CH$_3$CH(CH$_3$)OH* decomposition to CH$_3$CH(CH$_3$)O* and H* on the (111) face of iridium carrying 3.1 acetylacetonate groups per square nanometer, 1.61 nm² cell, acac: acetylacetonate by rev-vdW-DF2 (remark: this method missed its lab check on clean surfaces' barriers; the layer has a lower arrangement that the search missed; the search may have missed a lower arrangement of the layer) -> reaction barrier measured from the adsorbed reactant 0.94 eV, saddle-point energy with respect to the gaseous reactant 0.41 eV
reaction Ru(cymene)(tmm)* → Ru(cyclo[C(C(CH3)2)CHCHC(CH3)CHCH])(tmm)* + H* on Ru(0001) precovered with 1.9 tmm per nm², 1.59 nm² cell, cymene: p-cymene, tmm: trimethylenemethane by RPBE//rev-vdW-DF2 (remark: the barrier may be too high, as the path starts above the reactants' lowest state; the reactant is unbound in this method, so this means little) -> reaction barrier measured from the adsorbed reactant 3.11 eV
reaction Rh(cod)(Cp)* → Rh(Cp)* + cod* on Rh(111) precovered with 10.2 H per nm², 1.57 nm² cell, cod: 1,5-cyclooctadiene by r2SCAN+rVV10//rev-vdW-DF2 (remark: the same calculation in rev-vdW-DF2 missed its lab check on clean surfaces' barriers; DFT didn't follow the whole path; the slab's lower magnetic state isn't used) -> reaction barrier measured from the adsorbed reactant 1.72 eV
MoOCl$_3$* dissociation to MoCl$_3$* + O* on H/Mo(110) with 10.7 H atoms/nm², 1.12 nm² surface supercell by RPBE//rev-vdW-DF2 (remark: it may split as it lands) -> reaction barrier measured from the adsorbed reactant 0.23 eV